Task: estimate the r2SCAN result for an O atom (bonded to 2 Ga and 1 Zn; 3.57 Å from the defect) at interstitial H (charge -1; as H on metal; nearest metals Ga at 1.6 Å, Zn at 1.9 Å, Zn at 2.6 Å, Ga at 2.7 Å and Ga at 3.1 Å) in amorphous In-Ga-Zn-O (In:Ga:Zn = 1:3:6) (remark: not checked against measurements; a learned potential made the glass; usually not the lowest form at this charge; without the cell's charged background, about 0.2 eV higher per unit of positive charge; with the core hole its sign may differ).
Answer: O 1s binding energy shift without final-state effects, relative to the O average in the defect-free film -0.31 eV and O 1s BE shift (initial state only, same atom, defective minus pristine) 0.05 eV

Q: What does r2SCAN give for an O atom (bonded to 2 In and 1 Ga; 3.28 Å from the defect) at an O vacancy holding one H (charge -1; as H on metal; the missing O was bonded to 2 In and 2 Zn; nearest metals Ga at 1.6 Å, In at 1.6 Å, Zn at 2.1 Å, Ga at 3.2 Å and Zn at 3.4 Å) in amorphous In-Ga-Zn-O (In:Ga:Zn = 3:1:1) (remark: not checked against measurements; a learned potential made the glass; it may ionize in a larger cell; metals trap two of the electrons, and in HSE06 such forms are almost never as stable as charge +1; without the cell's charged background, about 0.2 eV higher per unit of positive charge; with the core hole its sign may differ)?
A: The O 1s binding energy shift without final-state effects, relative to the O average in the defect-free film is -0.23 eV and the O 1s BE shift (initial state only, same atom, defective minus pristine) is -0.20 eV.

Q: What does r2SCAN give for an O atom (bonded to 2 In and 1 Zn; 3.27 Å from the defect) at an O vacancy (charge +2; the missing O was bonded to 3 In; nearest metals In at 2.1 Å, In at 2.6 Å, In at 3.4 Å, In at 3.5 Å and In at 3.5 Å) in indium zinc oxide (amorphous, 2 In per 1 Zn) (remark: not checked against measurements; a learned potential made the glass; without the cell's charged background, about 0.2 eV higher per unit of positive charge; with the core hole its sign may differ)?
A: The O 1s binding energy shift without final-state effects, relative to the O average in the defect-free film is -0.54 eV and the O 1s BE shift (initial state only, same atom, defective minus pristine) is -0.09 eV.

Q: What does r2SCAN give for an O atom (neighbours Ga at 1.88 Å (which has 4 O), Ga at 1.89 Å (4 O), Ga at 1.95 Å (5 O); 1.97 Å from the defect) at an O vacancy (charge +2; the missing O was bonded to 2 Ga; nearest metals Ga at 2.4 Å, Ga at 2.7 Å, Ga at 3.0 Å, Ga at 3.3 Å and Ga at 3.5 Å) in a-Ga2O3 (remark: not checked against measurements; a learned potential made the glass; without the cell's charged background, about 0.2 eV higher per unit of positive charge; with the core hole its sign may differ)?
A: The O 1s binding energy shift without final-state effects, relative to the O average in the defect-free film is 0.78 eV and the O 1s BE shift (initial state only, same atom, defective minus pristine) is 1.10 eV.

Task: estimate the r2SCAN result for an O atom (bonded to 3 In; 3.14 Å from the defect) at an O vacancy holding two H (charge +2; as one H on metal and a hydroxyl; the missing O was bonded to 1 In and 2 Ga; nearest metals Ga at 1.7 Å, Ga at 2.2 Å, In at 2.4 Å, In at 3.2 Å and Ga at 3.4 Å) in amorphous In-Ga oxide (In:Ga = 3:1) (remark: not checked against measurements; a learned potential made the glass; includes a lasting rearrangement of the glass; without the cell's charged background, about 0.2 eV higher per unit of positive charge; with the core hole its sign may differ).
Answer: O 1s binding energy shift without final-state effects, relative to the O average in the defect-free film -0.33 eV and O 1s BE shift (initial state only, same atom, defective minus pristine) 0.16 eV

Task: estimate the r2SCAN result for an O atom (bonded to 1 In, 1 Ga and 1 Zn; 3.92 Å from the defect) at interstitial H (charge +1; as a hydroxyl; nearest metals Zn at 2.4 Å, In at 2.5 Å, In at 2.7 Å, In at 2.7 Å and Zn at 3.6 Å) in amorphous InGaZnO4 of low density (5.24 g/cm³) (remark: not checked against measurements; a learned potential made the glass; without the cell's charged background, about 0.2 eV higher per unit of positive charge; with the core hole its sign may differ).
Answer: O 1s binding energy shift without final-state effects, relative to the O average in the defect-free film 0.32 eV and O 1s BE shift (initial state only, same atom, defective minus pristine) 0.06 eV

Task: estimate the r2SCAN result for an O atom (bonded to 2 Ga and 1 Zn; 3.90 Å from the defect) at interstitial H (charge +1; as a hydroxyl; nearest metals Zn at 2.4 Å, Zn at 2.5 Å, Ga at 2.6 Å, Zn at 2.7 Å and In at 2.7 Å) in amorphous In-Ga-Zn oxide (In:Ga:Zn = 1:3:2) (remark: not checked against measurements; a learned potential made the glass; without the cell's charged background, about 0.2 eV higher per unit of positive charge; with the core hole its sign may differ).
Answer: O 1s binding energy shift without final-state effects, relative to the O average in the defect-free film -0.40 eV and O 1s BE shift (initial state only, same atom, defective minus pristine) 0.07 eV

Task: estimate the r2SCAN result for an O atom (neighbours Zn at 1.98 Å (which has 4 O), Zn at 2.07 Å (4 O), In at 2.16 Å (6 O), In at 2.18 Å (6 O); 2.74 Å from the defect) at an O vacancy holding one H (charge +1; as H on metal; the missing O was bonded to 2 Ga and 1 Zn; nearest metals Ga at 1.8 Å, Zn at 2.1 Å, Ga at 2.3 Å, Zn at 2.9 Å and In at 3.2 Å) in amorphous In-Ga-Zn-O (In:Ga:Zn = 2:1:2) (remark: not checked against measurements; a learned potential made the glass; without the cell's charged background, about 0.2 eV higher per unit of positive charge; with the core hole its sign may differ).
Answer: O 1s binding energy shift without final-state effects, relative to the O average in the defect-free film -0.17 eV and O 1s BE shift (initial state only, same atom, defective minus pristine) -0.25 eV

Task: estimate the r2SCAN result for an O atom (bonded to 1 In and 2 Ga; 3.60 Å from the defect) at an O vacancy holding one H (charge -1; as H on metal; the missing O was bonded to 3 In and 1 Zn; nearest metals Ga at 1.6 Å, In at 1.7 Å, In at 2.4 Å, Zn at 3.0 Å and In at 3.6 Å) in amorphous In-Ga-Zn-O (In:Ga:Zn = 2:1:1) (remark: not checked against measurements; a learned potential made the glass; metals trap two of the electrons, and in HSE06 such forms are almost never as stable as charge +1; without the cell's charged background, about 0.2 eV higher per unit of positive charge; with the core hole its sign may differ).
Answer: O 1s binding energy shift without final-state effects, relative to the O average in the defect-free film 0.23 eV and O 1s BE shift (initial state only, same atom, defective minus pristine) 0.04 eV

Q: What does r2SCAN give for an O atom (bonded to 2 In, 1 Ga and 1 Zn; to 2 In and 1 Ga without the defect; 3.66 Å from the defect) at an O vacancy holding one H (charge -1; as H on metal; the missing O was bonded to 2 In and 2 Zn; nearest metals Zn at 1.9 Å, In at 1.9 Å, Zn at 2.3 Å, In at 2.6 Å and Zn at 3.7 Å) in amorphous In-Ga-Zn-O (In:Ga:Zn = 2:1:3) (remark: not checked against measurements; a learned potential made the glass; it may ionize in a larger cell; metals trap two of the electrons, and in HSE06 such forms are almost never as stable as charge +1; without the cell's charged background, about 0.2 eV higher per unit of positive charge; with the core hole its sign may differ)?
A: The O 1s binding energy shift without final-state effects, relative to the O average in the defect-free film is -0.73 eV and the O 1s BE shift (initial state only, same atom, defective minus pristine) is -0.45 eV.

Task: estimate the r2SCAN result for an O atom (of a hydroxyl; neighbours Zn at 1.92 Å (which has 4 O), Zn at 1.99 Å (5 O); H at 0.964 Å; 0.96 Å from the defect) at interstitial H (charge +1; as a hydroxyl; nearest metals Zn at 2.4 Å, Zn at 2.5 Å, Zn at 2.7 Å, Ga at 3.1 Å and Ga at 3.1 Å) in amorphous In-Ga-Zn-O (In:Ga:Zn = 1:2:1) (remark: not checked against measurements; a learned potential made the glass; without the cell's charged background, about 0.2 eV higher per unit of positive charge; with the core hole its sign may differ).
Answer: O 1s binding energy shift without final-state effects, relative to the O average in the defect-free film 0.48 eV and O 1s BE shift (initial state only, same atom, defective minus pristine) 0.73 eV

Task: estimate the r2SCAN result for an O atom (bonded to 3 In; 2.62 Å from the defect) at interstitial H (charge -1; as H on metal; nearest metals In at 2.0 Å, Ga at 2.1 Å, In at 2.2 Å, Ga at 2.6 Å and Ga at 3.0 Å) in amorphous In-Ga-Zn oxide (In:Ga:Zn = 2:2:1) (remark: not checked against measurements; a learned potential made the glass; usually not the lowest form at this charge; without the cell's charged background, about 0.2 eV higher per unit of positive charge; with the core hole its sign may differ).
Answer: O 1s binding energy shift without final-state effects, relative to the O average in the defect-free film -0.78 eV and O 1s BE shift (initial state only, same atom, defective minus pristine) -0.24 eV